Calculated properties

grain-boundary diffusion of Ru along the Σ11 (113)[1-10] symmetric tilt boundary of fcc Cu by RPBE (remark: the same calculation in r2SCAN missed its lab check) => migration barrier of the pair of substitutional Ru and a vacancy on Cu sites (along [1-10]) 0.67 eV, migration barrier of the pair of substitutional Ru and a vacancy on Cu sites (along [33-2]) 1.09 eV